r2SCAN meta-GGA gives the C11b WSi2(110) / 4 atomic planes of rock-salt TiN(001) / C11b WSi2(110) junction (listed from the bottom up, matched at 6:12:6 surface cells, strained by up to 2.3%, each crystal's close-packed rows turned from the last one's by 3° then 3°) (remark: an idealized interface) a net QTAIM charge per unit area of the lower WSi2 of -1.2 e/nm², a total Bader net charge of the TiN divided by cross-sectional area of 2.5 e/nm² and a net Bader charge per unit area of the upper WSi2 of -1.2 e/nm².